First-principles data

Formula  Case  Method  Remark  Dopant scattering strength for electrons 0.00 eV from the band edge at scattering vector 1.18 Å⁻¹, as rms matrix element times cell volume [eV Å³]
4H-SiC (P63mc) with Sb on 1.56% of the C sites (7.6×10²⁰ cm⁻³)  periodic array of neutral dopants, site beside 4 Si (hexagonal), at the undoped r2SCAN lattice, site symmetry 3m, no spin-orbit coupling  r2SCAN  not checked against measurements; another form is close in energy, and other methods may prefer it  150